With DFT (PBEsol), we obtain for a (10-10) slab of InRuSc (P-62m) (4.4 Å thick layer) a density of states within about 0.2 eV of the Fermi energy of 0.681 states/eV per atom.